Computed values

Q: What does PBE give for a neutral Si-on-Ge antisite (site 3 of 3) in GeSi3 (space group P3m1) (48-atom cell, Si-rich) (remark: doubtful: it includes the strain energy of another functional's geometry)?
A: The formation energy is 0.07 eV.

Q: What does r²SCAN give for the (010) surface plane of BaAg2TiS4 (barium silver titanium sulfide) (space group #23) (10.5 Å film)?
A: The surface energy γ is 0.28 J m⁻².

Q: What does PBE give for AgInTeSe (space group Pmm2)?
A: The bulk modulus is 41 GPa.

Task: estimate the GLLB-SC result for BaGa2As2 (barium gallium arsenide) (space group #14).
Answer: calculated energy gap 2.10 eV